First-principles data

## SrAuAs [P63/mmc]
r2SCAN+rVV10 results
calculated E<sub>g</sub>: 0.0 eV

## Ru4Nb2HoGe2 [#123]
GGA-PBE results
mass density: 9.59 g/cm3
total DOS at the Fermi energy: 0.49 per eV per atom